Calculated properties

According to optB88-vdW//rev-vdW-DF2, the reaction (Cp)* → cyclo[CCHCHCHCH]* + H* on Al/Cu-terminated η2-CuAl(001) (axes b < c < a) (remark: not checked against measurements) has a reaction energy with each species adsorbed separately of 0.00 eV.
At the r2SCAN+rVV10//rev-vdW-DF2 level, the decomposition of adsorbed Mo(NH3)(PF3) to adsorbed Mo(NH3) and PF3 over the Mo/N-terminated (001) surface of β-Mo2N (remark: this method puts whole depositions too far uphill) shows a reaction energy with each species adsorbed separately of -0.11 eV.
According to r2SCAN+rVV10, the reaction Al-O + HF → Al-F + H-O of one molecule with one Al-O bond in amorphous LaAlO3 (mean over 2 typical bonds) (remark: this method missed its lab check on reaction energies; a learned potential made the glass; the search is unsure in glasses with a metal; many such bonds gave no path; at some sites the attacked bond doesn't fully break; at some sites it includes a lasting rearrangement of the glass) has a product-state energy with the free molecule plus empty glass as the zero of energy (negative = more stable) of -0.55 eV.
According to PBE0-D3(BJ) on r2SCAN+rVV10 geometries, the reaction Si-O + HF → Si-F + H-O of one molecule with one Si-O bond in amorphous CaMgSi2O6 network (for cleavage of an individual 1.62 Å Si–O bond chosen for a low-lying transition state, target Si bearing 4 O, departing O shared by 1 Si and 2 Mg at 110° and 120° to that bond) (remark: the same calculation in r2SCAN+rVV10 missed its lab check on reaction energies; a learned potential made the glass; other bonds change too; the search is unsure in glasses with a metal; the attacked bond doesn't fully break) has a product-state energy with the free molecule plus empty glass as the zero of energy (negative = more stable) of -0.65 eV.
According to optB88-vdW//rev-vdW-DF2, the reaction AlI* → Al* + I* on Al-terminated D023-ZrAl3(110) (remark: this method puts whole depositions too far uphill) has a reaction energy with each species adsorbed separately of -0.41 eV.
According to rev-vdW-DF2 on r2SCAN+rVV10 geometries, the reaction Na-O + H2 → Na-H + H-O of one molecule with one Na-O bond in amorphous Na2Si2O5 network (on average for 2 bonds taken as representative) (remark: the same calculation in r2SCAN+rVV10 missed its lab check on reaction energies; a learned potential made the glass; the search is unsure in glasses with a metal; many such bonds gave no path; at some sites the attacked bond doesn't fully break; at some sites it includes a lasting rearrangement of the glass) has a product-state energy with the free molecule plus empty glass as the zero of energy (negative = more stable) of 1.61 eV.
At the optB88-vdW//rev-vdW-DF2 level, NH(ads) → H(ads) + N(ads) on Mo(321) at 14.4 nm⁻² NH precoverage (slab area 1.11 × 10⁻¹⁴ cm² per cell) (remark: not checked against measurements; the layer rearranges into a higher form than its reference, and a lower one may exist; the search may have missed a lower arrangement of the layer) shows a reaction energy with each species adsorbed separately of -0.52 eV.
At the rev-vdW-DF2 level, the reaction SiClF* → SiF* + Cl* on Si-terminated HfSi(210) (axes b < c < a) (remark: not checked against measurements) shows a reaction energy with each species adsorbed separately of -0.07 eV.
At the rev-vdW-DF2//r2SCAN+rVV10 level, the reaction In(CH3)2* → InCH3* + CH3* (decomposition of an adsorbed fragment; the group's CH3 moves to a surface Ga atom that is three or more bonds from its site, and its In atom bonds to a surface Ga atom that is three or more bonds from its site) at two bonded surface atoms (Ga-CH3 and P-In(CH3)2) on otherwise uncovered (110) surface of GaP (slab model with a 1.25 nm² lateral cell) (remark: not checked against measurements) shows a reaction energy, E(products) − E(reactants) of 0.21 eV and a reaction energy to the product at the most stable site found of -0.74 eV.
At the rev-vdW-DF2 level, the reaction AlCl* → Al* + Cl* on Al/Rh-terminated RhAl(110) precovered with 5.9 Cl per nm² (slab area 1.01 × 10⁻¹⁴ cm² per cell) (remark: this method puts whole depositions too far uphill; an adsorbed state may be short-lived) shows a reaction energy with each species adsorbed separately of 1.26 eV.
According to r2SCAN+rVV10//rev-vdW-DF2, H scission step AlH2(N(CH3)3)* → AlH(N(CH3)3)* + H* on the Al termination of NiAl(100) (remark: this method puts whole depositions too far uphill) has a reaction energy with each species adsorbed separately of -0.18 eV.
At the HSE06-D3(BJ)//r2SCAN+rVV10 with a ωB97M-V cluster correction level, the etch step (*O)SiCl3 + HCl(g) + H2O(g) → *OH + H2O(g) + SiCl4(g) (HCl breaking the last Si-O back bond, with H2O as the proton's relay; once the site has reacted with 2 HCl) on α-cristobalite SiO2(101) surface with 4.9 single silanols/nm² (simulation box with 1.63 nm² in-plane area) (remark: not checked against measurements) shows a ΔE (separated reactants → separated products) of 0.66 eV, an energy of the adsorbed products relative to the separated reactants of -0.46 eV and an energy change on desorption of both gaseous product molecules of 1.13 eV.
At the rev-vdW-DF2 level, the Rh(211) surface step O3(a) → O2(a) + O(a) (1.7 MeCp/nm² preadsorbed) (slab area 1.78 × 10⁻¹⁴ cm² per cell) (remark: not checked against measurements; an adsorbed state may be short-lived; it may split as it lands; the layer rearranges into a lower form than its reference; the layer has a lower arrangement that the search missed) shows a reaction energy with each species adsorbed separately of -2.72 eV.
At the rev-vdW-DF2//r2SCAN+rVV10 level, the etch step (*Si)2(*SiF)GeF + F(g) → (*Si)(*SiF)GeF2 + *Si• (F• breaking the Ge-Si back bond, from the Ge side; Ge in place of the reacting Si atom) on Si(100)-(2×1):F with one F on each dimer atom (periodic surface cell, 1.18 nm² in area) (remark: not checked against measurements; its electronic state is in doubt) shows an energy of the product relative to the separated reactants of -3.10 eV.
According to HSE06-D3(BJ)//r2SCAN+rVV10, the reaction Cl* + H* → HCl(g) (recombinative desorption) at the two atoms of one dimer (Ga-Cl and As-H) on otherwise clean GaAs(001) c(4x4)α (dimer located midway along its block, lateral cell area 1.28 nm²) (remark: not checked against measurements) has an overall reaction energy, products separated of 1.15 eV, a reaction energy with products still adsorbed of 0.82 eV and a product desorption energy of 0.33 eV.
According to r2SCAN+rVV10, the reaction Si-Si + NH3 → Si-NH2 + H-Si of one molecule with one Si-Si bond in hydrogenated silicon-rich silicon nitride (SRN, a-SiN:H, H atomic fraction 13%) represented by Si52N56H16 (at a single 2.43 Å bond chosen to give a low transition state, with the attacked Si bonded to 3 N and 1 Si and the departing Si bonded to 1 H, 2 N and 1 Si at 106°, 110° and 117° to the bond) (remark: this method missed its lab check on reaction energies; the glass is a bond-switching model; other bonds change too) has a product-state energy with the free molecule plus empty glass as the zero of energy (negative = more stable) of -0.41 eV.
At the optB88-vdW//rev-vdW-DF2 level, the reaction tmm* → CH2C(CH)CH2* + H* on Al/Ru-terminated RuAl(110) (tmm: trimethylenemethane) (remark: not checked against measurements) shows a reaction energy with each species adsorbed separately of 0.09 eV.
At the r2SCAN+rVV10//rev-vdW-DF2 level, breakdown of CCHCHCCCHCHC already adsorbed on iridium (100) into CHCHCCCHCHC* and adsorbed C (remark: not checked against measurements) shows a reaction energy with each species adsorbed separately of -0.53 eV.
At the optB88-vdW//rev-vdW-DF2 level, the reaction cyclo[C(CH2CH3)(SiI2)CHCHCHCH]* → (EtCp)* + SiI2* on Co/Si-terminated CoSi2(110) (remark: not checked against measurements; an adsorbate has partly split) shows a reaction energy with each species adsorbed separately of -0.05 eV.
At the rev-vdW-DF2//r2SCAN+rVV10 level, the reaction I* + H* → HI(g) (recombinative desorption) at an adatom and the nearest rest atom (Ge-I and Sn-H) on otherwise clean Ge(111)-2×2 with adatoms (slab model with a 1.66 nm² lateral cell) (remark: not checked against measurements) shows an overall reaction energy, products separated of 1.01 eV, a reaction energy with products still adsorbed of 0.70 eV and a product desorption energy of 0.31 eV.
At the optB88-vdW//rev-vdW-DF2 level, the loss of one N(CH3)2 ligand from Hf(N(CH3)2)2(Cp)* to give Hf(N(CH3)2)(Cp)* and N(CH3)2* on the Hf/N termination of HfN(100) (remark: this method puts whole depositions too far uphill) shows a reaction energy with each species adsorbed separately of 0.05 eV.
At the RPBE//r2SCAN+rVV10 level, the reaction O-TiCl3* + H2O → O-TiCl2(OH)* + HCl (co-reactant's ligand exchange; following O-H* + TiCl4 → O-TiCl3* + HCl; the grafted Ti is bonded to one O and one OH of the surface) on anatase TiO2(001) ALD starting surface with 4.7 terminal hydroxyls (OH) per nm² (slab model with a 1.28 nm² lateral cell) (remark: not checked against measurements) shows a best-site reaction energy including product desorption, from separated reactants to separated products (best of the sites found) of -0.34 eV.
According to PBE0-D3(BJ) on r2SCAN+rVV10 geometries, the reaction Si-O + HBr → Si-Br + H-O of one molecule with one Si-O bond in amorphous Si36F8O68 representing fluorosilicate glass (SiOF) with 7 at.% F (at one Si–O bond (1.62 Å) chosen for its low-lying transition state, where the attacked Si has 1 F and 3 O neighbors and the leaving O has 2 Si neighbors and a bond angle of 122°) (remark: the same calculation in r2SCAN+rVV10 missed its lab check on reaction energies; the glass is a bond-switching model; the attacked bond doesn't fully break) has a product-state energy with the free molecule plus empty glass as the zero of energy (negative = more stable) of 0.50 eV.
According to PBE0-D3(BJ) on r2SCAN+rVV10 geometries, the reaction Al-N + CH3OH → Al-OCH3 + H-N of one molecule with one Al-N bond in amorphous AlN network (on average for 3 bonds taken as representative) (remark: the same calculation in r2SCAN+rVV10 missed its lab check on reaction energies; a learned potential made the glass; the search is unsure in glasses with a metal; many such bonds gave no path; at some sites the attacked bond doesn't fully break) has a product-state energy with the free molecule plus empty glass as the zero of energy (negative = more stable) of 4.15 eV.